## 4H-SiC [P63mc], C on Si's site next to C on Si's site, 4H polytype, charge +2, C1 symmetry, local vibrational mode: the 4th highest of 4 found about its light atoms, mostly of atoms other than the defect's C and C, in a phonon gap
r²SCAN results
remark: the structure may be metastable in r2SCAN; the structure changed as it relaxed; further local modes may be missing
E_kin(atom)/E_kin(mode) for one C at 1.84 Å from the defect C: 0.44
E_kin(atom)/E_kin(mode) for one C at 1.62 Å from the defect C: 0.14
E_kin(atom)/E_kin(mode) for one C at 1.63 Å from the defect C: 0.05
E_kin(atom)/E_kin(mode) for one C at 1.50 Å from the defect C: 0.03

## Si, complex of substitutional gold and substitutional carbon, charge +1, Cs but nearly C3v symmetry, local vibrational mode: the highest of 2, mainly a stretch of Si-C
r²SCAN results
fraction of the mode's kinetic energy localized on the defect's C atom: 0.78
kinetic energy fraction of the mode localized on a Si neighbor at 1.93 Å from the defect C: 0.15
higher of the kinetic energy distribution (KED) fractions for the 2 silicon atoms 1.96 Å from the defect's carbon: 0.03
mode KE fraction on one Si at 1.96 Å from defect C (lower of 2 values): 0.03
angle of the mode eigenvector to a ⟨111⟩ axis at the defect's carbon atom: 12 deg

## HfZrO₄ [Pc], complex of an oxygen vacancy defect and the hydrogen interstitial, polar orthorhombic phase, Hf and Zr in alternate (001) planes, charge -2, at a 3-fold site of O, C1 symmetry, local vibrational mode: the 2nd highest of 2
r²SCAN results
fraction of the mode's kinetic energy localized on the defect's H atom: 0.98

## InGaZnO₄ [P2/m], complex of a fluorine atom occupying an oxygen lattice site and a nitrogen atom occupying an oxygen lattice site, Ga and Zn ordered in rows, charge 0, C1 symmetry, local vibrational mode: the only one
r²SCAN results
fraction of the mode's kinetic energy localized on the defect's N atom: 0.79
kinetic energy fraction of the mode localized on a Ga neighbor at 1.86 Å from the defect N: 0.05

## β-Si₃N₄, complex of a carbon atom occupying a silicon lattice site and an oxygen atom occupying a nitrogen lattice site, charge -1, C1 symmetry, local vibrational mode: the highest of 2, mainly a stretch of N-C, in a phonon gap
r²SCAN results
normalized kinetic energy distribution (KED) weight in the mode for a neighboring N atom 1.54 Å away from the defect's C: 0.37
fraction of the mode's kinetic energy localized on the defect's C atom: 0.13
mode KE fraction on one nearby Si: 0.06
normalized kinetic energy distribution (KED) weight in the mode for a neighboring N atom 1.52 Å away from the defect's C: 0.06
normalized kinetic energy distribution (KED) weight in the mode for a neighboring N atom 1.51 Å away from the defect's C: 0.04
kinetic energy fraction of the mode localized on a Si neighbor at 1.95 Å from the defect C: 0.03

## monoclinic HfO₂ [P2₁/c], complex of a silicon atom occupying a hafnium lattice site and an oxygen self-interstitial, charge -2, at a 3-fold site of O, C1 symmetry, local vibrational mode: the highest of 3, mainly a stretch of O-Si
r²SCAN results
normalized kinetic energy distribution (KED) weight in the mode for a neighboring O atom 1.64 Å away from the defect's Si: 0.66
fraction of the mode's kinetic energy localized on the defect's Si atom: 0.15
normalized kinetic energy distribution (KED) weight in the mode for a neighboring O atom 1.67 Å away from the defect's Si: 0.15

## alpha-quartz SiO₂, complex of a phosphorus atom occupying a silicon lattice site and the hydrogen interstitial, charge 0, C1 symmetry, local vibrational mode: the 6th highest of 6, mostly of atoms other than the defect's H and P, in a phonon gap
r²SCAN results
normalized kinetic energy distribution (KED) weight in the mode for a neighboring O atom 1.63 Å away from the defect's P: 0.35
normalized kinetic energy distribution (KED) weight in the mode for a neighboring O atom 1.67 Å away from the defect's P: 0.25
fractional contribution of a nearby silicon atom to the kinetic energy of the mode (greater of 2 such contributions): 0.13
fraction of the mode's kinetic energy on a nearby Si atom (smaller contribution of 2 such atoms): 0.11
normalized kinetic energy distribution (KED) weight in the mode for a neighboring O atom 1.60 Å away from the defect's P: 0.06

## HfSiO4 [I41/amd], N on O's site next to interstitial H, charge 0, C1 symmetry, local vibrational mode: the 3rd highest of 3, a bend or wag of H across its bond to N, in a phonon gap
r²SCAN results
fraction of the mode's kinetic energy localized on the defect's H atom: 0.79
fraction of the mode's kinetic energy localized on the defect's N atom: 0.11
vibration angle of the defect's H atom with respect to the c-axis: 26 deg

## bixbyite In₂O₃ [Ia-3], complex of a gallium atom occupying an indium lattice site and the hydrogen interstitial, charge +1, C1 symmetry, local vibrational mode: the 2nd highest of 4, a bend or wag of H across its bond to O
r²SCAN results
fraction of the mode's kinetic energy localized on the defect's H atom: 0.95
normalized kinetic energy distribution (KED) weight in the mode for a neighboring O atom 0.98 Å away from the defect's H: 0.03
angle of the mode eigenvector to a ⟨100⟩ axis at the defect's hydrogen atom: 27 deg

## GaAs, complex of a nitrogen atom occupying an arsenic lattice site and the hydrogen interstitial, charge +1, C3v symmetry, local vibrational mode: the highest of 4, mainly a stretch of N-H
r²SCAN results
fraction of the mode's kinetic energy localized on the defect's H atom: 0.94
fraction of the mode's kinetic energy localized on the defect's N atom: 0.07
angle of the mode eigenvector to a ⟨111⟩ axis at the defect's hydrogen atom: 0 deg

## MgO, complex of a boron atom occupying a magnesium lattice site and the hydrogen interstitial, charge 0, C3v symmetry, local vibrational mode: the highest of 4, mainly a stretch of B-H
r²SCAN results
fraction of the mode's kinetic energy localized on the defect's H atom: 0.92
fraction of the mode's kinetic energy localized on the defect's B atom: 0.07
angle of the mode eigenvector to a ⟨111⟩ axis at the defect's hydrogen atom: 0 deg

## monoclinic ZrO₂, complex of a carbon atom occupying an oxygen lattice site and the hydrogen interstitial, charge -1, at a 4-fold site of O, C1 symmetry, local vibrational mode: the 2nd highest of 2, a bend or wag of H across its bond to C
r²SCAN results
remark: the structure may be metastable in r2SCAN
fraction of the mode's kinetic energy localized on the defect's H atom: 0.97

## wurtzite GaN [P63mc], Li on Ga's site next to interstitial H, charge -1, C3v symmetry, local vibrational mode: the 6th highest of 6, in a phonon gap
r²SCAN results
fraction of the mode's kinetic energy localized on the defect's Li atom: 0.66
largest single-atom fractional contribution to the mode kinetic energy among the 3 Ga neighbors 2.65 Å away from the Li of the defect: 0.05
squared amplitude of the normalized mass-weighted eigenvector on a Ga atom 2.65 Å from the defect Li, 2nd largest of 3 such values: 0.05
3rd largest fractional contribution to the mode kinetic energy among the 3 Ga neighbors 2.65 Å away from the Li of the defect: 0.04
normalized kinetic energy distribution (KED) weight in the mode for a neighboring N atom 1.01 Å away from the defect's H: 0.03
vibration angle of the defect's Li atom with respect to the c-axis: 2 deg

## wurtzite ZnO [P63mc], Cu on Zn's site next to interstitial H, charge 0, Cs symmetry, local vibrational mode: the 3rd highest of 4, a bend or wag of H across its bond to O
r²SCAN results
fraction of the mode's kinetic energy localized on the defect's H atom: 0.89
normalized kinetic energy distribution (KED) weight in the mode for a neighboring O atom 0.99 Å away from the defect's H: 0.08
vibration angle of the defect's H atom with respect to the c-axis: 25 deg

## cubic BN, hydrogen interstitial, charge +1, Cs symmetry, local vibrational mode: the highest of 2, mainly a stretch of N-H
r²SCAN results
fraction of the mode's kinetic energy localized on the defect's H atom: 0.94
normalized kinetic energy distribution (KED) weight in the mode for a neighboring N atom 1.00 Å away from the defect's H: 0.06
angle of the mode eigenvector to a ⟨110⟩ axis at the defect's hydrogen atom: 16 deg

## zinc-blende AlAs [F-43m], O on As's site next to Si on Al's site, charge +1, C3v symmetry, local vibrational mode: the 4th highest of 5, in a phonon gap
r²SCAN results
fraction of the mode's kinetic energy localized on the defect's Si atom: 0.59
fraction of the mode's kinetic energy on an As atom 2.37 Å from the defect's Si (largest fraction among 3 such atoms): 0.10
fractional contribution to the mode's kinetic energy from the 2nd largest contributor of 3 arsenic atoms 2.37 Å from the defect's silicon: 0.10
fraction of the mode's kinetic energy on an As atom 2.37 Å from the defect's Si (3rd largest fraction among 3 such atoms): 0.10
angle of the mode eigenvector to a ⟨111⟩ axis at the defect's silicon atom: 0 deg

## molybdenite (MoS₂) [P6₃/mmc], nitrogen atom occupying a sulfur lattice site, 2H polytype, at the measured lattice, charge 0, C3v symmetry, local vibrational mode: the 2nd highest of 3, 2-fold degenerate
r²SCAN results
fraction of the mode's kinetic energy localized on the defect's N atom: 0.92
kinetic energy fraction of the mode localized on a Mo neighbor at 2.01 Å from the defect N: 0.02

## InP, complex of antisite phosphorus on the indium sublattice and a silicon atom occupying an indium lattice site, charge +1, Cs symmetry, local vibrational mode: the 6th highest of 10 found about its light atoms, in a phonon gap
r²SCAN results
remark: the defect has a further local mode, which wasn't calculated; further local modes may be missing
kinetic energy fraction of the mode localized on a P neighbor at 2.33 Å from the defect Si: 0.05
kinetic energy fraction of the mode localized on a P neighbor at 2.29 Å from the defect Si: 0.04

## GaP, complex of a gallium vacancy defect and the hydrogen interstitial, charge 0, C3v symmetry, local vibrational mode: the highest of 2, mainly a stretch of P-H
r²SCAN results
fraction of the mode's kinetic energy localized on the defect's H atom: 0.97
kinetic energy fraction of the mode localized on a P neighbor at 1.41 Å from the defect H: 0.03
angle of the mode eigenvector to a ⟨111⟩ axis at the defect's hydrogen atom: 0 deg